First-principles data

(110)-oriented Mo₂NbTa₃ surface (space group No. 123), 6.8 Å thin film; r²SCAN+SOC (remark: doubtful); average DOS within approximately ±0.2 eV of the Fermi level: 0.990 states/eV per atom
(100)-oriented D0a Cu₃Ti surface, 4.3 Å thin film; WC; average DOS within approximately ±0.2 eV of the Fermi level: 0.961 states/eV per atom
Hf2ZrIn3 (space group Cmmm), (010) surface, 19.7 Å film; WC (remark: doubtful); average DOS within approximately ±0.2 eV of the Fermi level: 0.704 states/eV per atom
Au₂Nb₃, (110) thin film, ≈10 Å thick, Nb → Ti substitution at the outermost Nb sites; DFT-r2SCAN; average DOS within approximately ±0.2 eV of the Fermi level: 0.793 states/eV per atom; spin polarization near the Fermi level: 0.41 %; maximum local spin moment: 1.401 μB
TaZr₃S₈ (space group No. 166), 2D sheet, thickness of 2 layers; r²SCAN+D3(BJ)-ATM; average DOS within approximately ±0.2 eV of the Fermi level: 0.363 states/eV per atom
(100)-oriented Sn₅AgSb₄ surface (space group No. 139), 9.0 Å thin film; HISS; average DOS within approximately ±0.2 eV of the Fermi level: 0.444 states/eV per atom
Ni₂YMgSi₂ (space group No. 164); SCAN+rVV10; average DOS within approximately ±0.2 eV of the Fermi level: 0.472 states/eV per atom
(10-11)-oriented Bi surface (space group No. 194), 7.7 Å thin film; DFT (LDA) (remark: doubtful); average DOS within approximately ±0.2 eV of the Fermi level: 0.781 states/eV per atom
ZnCu₂Au (space group No. 139); DFT-PBEsol; average DOS within approximately ±0.2 eV of the Fermi level: 0.286 states/eV per atom; average Fermi velocity: 11.51 10⁵ m/s; G_H: 38.28 GPa; Hill-averaged Young's modulus: 106.1 GPa; C11: 180.6 GPa; C12: 144.5 GPa
Ag4Al3 (space group I4/mmm), (101) surface, 8.5 Å film; DFT-r2SCAN; average DOS within approximately ±0.2 eV of the Fermi level: 0.331 states/eV per atom
(0001)-oriented AgPt₂Sc₄ surface (space group No. 166), 14.8 Å thin film; EV93; average DOS within approximately ±0.2 eV of the Fermi level: 0.817 states/eV per atom
Au₂SiTe₄, (101) thin film, ~10 Å thick, indexed on the ordered crystal's axes, outermost Te replaced by S; DFT-r2SCAN; average DOS within approximately ±0.2 eV of the Fermi level: 0.490 states/eV per atom
(101)-oriented In₂AuSc₃ surface (space group No. 123), 12.7 Å thin film; DFT-PBEsol; average DOS within approximately ±0.2 eV of the Fermi level: 0.739 states/eV per atom
(10-11)-oriented AsTe₂ surface (space group No. 164), 15.0 Å thin film; DFT-PBEsol (remark: doubtful); average DOS within approximately ±0.2 eV of the Fermi level: 0.492 states/eV per atom
(001)-oriented gamma-FeLiO₂ surface, 6.1 Å thin film; DFT-PBEsol; average DOS within approximately ±0.2 eV of the Fermi level: 0.408 states/eV per atom; spin polarization near the Fermi level: -43.71 %; maximum local spin moment: 3.515 μB
Ni₄PtFeMn₄ (space group No. 83); WC; average DOS within approximately ±0.2 eV of the Fermi level: 0.711 states/eV per atom; spin polarization near the Fermi level: -48.18 %; maximum local spin moment: 3.472 μB
(101)-oriented Mo₄VGe₃ surface (space group No. 140), 10.9 Å thin film; vdW-DF3-opt1; average DOS within approximately ±0.2 eV of the Fermi level: 0.766 states/eV per atom
Zn₄CuIr₃ (space group No. 139); DFT-r2SCAN; average DOS within approximately ±0.2 eV of the Fermi level: 0.367 states/eV per atom
(100)-oriented Zn₅Ti₂Si surface (space group No. 55), 10.9 Å thin film; DFT-HSE06; average DOS within approximately ±0.2 eV of the Fermi level: 0.377 states/eV per atom
Fe₄ZrHf₃ (space group No. 123); DFT-PBEsol (remark: doubtful); average DOS within approximately ±0.2 eV of the Fermi level: 0.459 states/eV per atom
(10-10)-oriented Ga₂AgPd₂Sc surface (space group No. 164), 7.6 Å thin film; r²SCAN+D3(BJ); average DOS within approximately ±0.2 eV of the Fermi level: 0.565 states/eV per atom
Au (space group R-3m); PBEsol+D3(BJ); average DOS within approximately ±0.2 eV of the Fermi level: 0.299 states/eV per atom; average Fermi velocity: 12.60 10⁵ m/s
(100)-oriented Ga₂NiRuLa surface (space group No. 129), 8.7 Å thin film; DFT-HSE06 (remark: doubtful); average DOS within approximately ±0.2 eV of the Fermi level: 0.392 states/eV per atom
(110)-oriented Pd₃Ti₅ surface (space group No. 123), 8.2 Å thin film; DFT-HSE06; average DOS within approximately ±0.2 eV of the Fermi level: 0.582 states/eV per atom